Relaxed structures from a DFT study of SiFI2 adsorbed on Si/Ti-terminated Ti5Si3(0001)

They can include metastable forms and reference structures, such as a clean host or a free molecule. Learned potentials proposed many of the starting structures, and made any amorphous part.

A slab (FI2Si37Ti54, net moment 2.1 μB), relaxed in rev-vdW-DF2 with the first 48 atoms held:
94
Lattice="12.894 0 0 -6.447 11.1665 0 0 0 25" pbc="T T F"
Si 6.447 0.807 6
Si 2.525 1.458 6
Si 10.369 1.458 6
Ti 0 1.858 6
Ti 4.838 2.793 6
Ti 8.056 2.793 6
Si 0 4.529 6
Si 3.922 5.18 6
Si 8.972 5.18 6
Ti 6.447 5.58 6
Ti -1.609 6.515 6
Ti 1.609 6.515 6
Si 6.447 8.251 6
Si -2.525 8.902 6
Si 2.525 8.902 6
Ti 0 9.303 6
Ti -4.838 10.237 6
Ti 4.838 10.237 6
Ti 4.298 0 7.276
Ti 8.596 0 7.276
Ti -2.149 3.722 7.276
Ti 2.149 3.722 7.276
Ti -4.298 7.444 7.276
Ti 4.298 7.444 7.276
Ti 1.609 0.929 8.552
Ti 11.285 0.929 8.552
Ti 6.447 1.864 8.552
Si 3.922 2.264 8.552
Si 8.972 2.264 8.552
Si 0 2.915 8.552
Ti 4.838 4.651 8.552
Ti 8.056 4.651 8.552
Ti 0 5.586 8.552
Si -2.525 5.987 8.552
Si 2.525 5.987 8.552
Si 6.447 6.637 8.552
Ti -1.609 8.373 8.552
Ti 1.609 8.373 8.552
Ti 6.447 9.308 8.552
Si -3.922 9.709 8.552
Si 3.922 9.709 8.552
Si 0 10.36 8.552
Ti 4.298 0 9.829
Ti 8.596 0 9.829
Ti -2.149 3.722 9.829
Ti 2.149 3.722 9.829
Ti -4.298 7.444 9.829
Ti 4.298 7.444 9.829
Ti 0.009 1.808 11.041
Ti 4.88 2.819 11.018
Ti 1.571 6.537 11.046
Si 6.45 0.772 11.091
Si 10.34 1.472 11.087
Ti 8.035 2.807 11.074
Si 8.999 5.204 11.093
Ti 6.446 5.548 11.087
Ti -1.577 6.529 11.087
Si 6.451 8.219 11.093
Si -2.551 8.91 11.079
Si 2.553 8.921 11.088
Ti 0.001 9.275 11.073
Ti 4.858 10.248 11.069
Ti -4.863 10.258 11.102
Si 2.573 1.479 11.169
Si -0.003 4.486 11.152
Si 3.887 5.207 11.153
Ti 8.595 0.001 12.535
Ti 2.145 3.732 12.527
Ti 10.709 3.732 12.521
Ti -4.296 7.461 12.542
Ti 4.317 7.468 12.531
Ti -2.141 11.104 12.525
Ti 11.303 0.889 13.445
Si 4 2.24 13.43
Ti 6.477 1.884 13.459
Si -0.051 2.848 13.502
Ti 8.059 4.645 13.472
Si 2.493 6.056 13.529
Ti -1.6 8.377 13.465
Ti 1.587 8.385 13.456
Ti 6.437 9.322 13.47
Ti 1.668 0.963 13.667
Si 8.963 2.271 13.668
Ti 4.801 4.68 13.656
Ti -0.017 5.542 13.653
Si -2.509 6.011 13.667
Si 6.456 6.612 13.662
Si -3.964 9.727 13.707
Si 3.935 9.719 13.671
Si 0.006 10.344 13.67
Si 2.158 3.546 14.942
F 1.976 2.024 15.717
I 4.353 4.356 16.422
I 0.392 4.934 16.433

A slab (FI2Si37Ti54, net moment 2 μB), relaxed in rev-vdW-DF2 with the first 48 atoms held:
94
Lattice="12.894 0 0 -6.447 11.1665 0 0 0 25" pbc="T T F"
Si 6.447 0.807 6
Si 2.525 1.458 6
Si 10.369 1.458 6
Ti 0 1.858 6
Ti 4.838 2.793 6
Ti 8.056 2.793 6
Si 0 4.529 6
Si 3.922 5.18 6
Si 8.972 5.18 6
Ti 6.447 5.58 6
Ti -1.609 6.515 6
Ti 1.609 6.515 6
Si 6.447 8.251 6
Si -2.525 8.902 6
Si 2.525 8.902 6
Ti 0 9.303 6
Ti -4.838 10.237 6
Ti 4.838 10.237 6
Ti 4.298 0 7.276
Ti 8.596 0 7.276
Ti -2.149 3.722 7.276
Ti 2.149 3.722 7.276
Ti -4.298 7.444 7.276
Ti 4.298 7.444 7.276
Ti 1.609 0.929 8.552
Ti 11.285 0.929 8.552
Ti 6.447 1.864 8.552
Si 3.922 2.264 8.552
Si 8.972 2.264 8.552
Si 0 2.915 8.552
Ti 4.838 4.651 8.552
Ti 8.056 4.651 8.552
Ti 0 5.586 8.552
Si -2.525 5.987 8.552
Si 2.525 5.987 8.552
Si 6.447 6.637 8.552
Ti -1.609 8.373 8.552
Ti 1.609 8.373 8.552
Ti 6.447 9.308 8.552
Si -3.922 9.709 8.552
Si 3.922 9.709 8.552
Si 0 10.36 8.552
Ti 4.298 0 9.829
Ti 8.596 0 9.829
Ti -2.149 3.722 9.829
Ti 2.149 3.722 9.829
Ti -4.298 7.444 9.829
Ti 4.298 7.444 9.829
Ti 1.58 6.535 11.041
Ti 0.003 9.267 11.042
Si 6.448 0.758 11.119
Si 2.545 1.469 11.073
Si 10.343 1.471 11.079
Ti -0.003 1.817 11.065
Ti 4.863 2.808 11.092
Ti 8.028 2.808 11.086
Si 0 4.495 11.134
Si 3.88 5.204 11.118
Si 9.011 5.202 11.116
Ti 6.445 5.548 11.085
Ti -1.581 6.532 11.054
Si 6.445 8.221 11.079
Si -2.554 8.919 11.134
Si 2.554 8.919 11.107
Ti -4.875 10.255 11.065
Ti 4.868 10.255 11.075
Ti 4.265 0.022 12.529
Ti 8.623 0.005 12.538
Ti 2.152 3.683 12.529
Ti 10.744 3.691 12.534
Ti 4.316 7.465 12.538
Ti 8.568 7.458 12.534
Ti 1.624 0.938 13.457
Ti 11.264 0.942 13.463
Ti 6.446 1.861 13.48
Ti 8.047 4.646 13.475
Ti 4.835 4.651 13.48
Ti 1.645 8.394 13.532
Ti 6.447 9.283 13.464
Ti -0.007 5.543 13.593
Si -2.532 5.983 13.586
Si 2.519 5.983 13.562
Ti -1.649 8.389 13.591
Si -0.006 10.356 13.562
Si 3.958 2.285 13.713
Si 8.935 2.282 13.697
Si -0.001 2.853 13.654
Si 6.443 6.596 13.697
Si -3.976 9.739 13.654
Si 3.972 9.738 13.68
Si 0.02 7.458 15.335
F 1.395 8.25 15.882
I 0.129 5.202 16.547
I -1.88 8.678 16.547
